First-principles data

Crystal, Symmetry, Theory, ΔE_f [eV atom⁻¹]
Cs₂PdSb₂, P4/mmm, DFT-r2SCAN, -0.49
LaMnGeF, P4/nmm, r2SCAN+rVV10, -2.00